Simulation summary

Sn5GeSi3C in Cm, no. 8, -4.5% isotropic strain within the (001) plane; rVV10; density of states within about 0.2 eV of the Fermi level: 0.079 states/eV per atom
Ti7GaN2 in Fm-3m, no. 225; HSE06 hybrid DFT; density of states within about 0.2 eV of the Fermi level: 0.863 states/eV per atom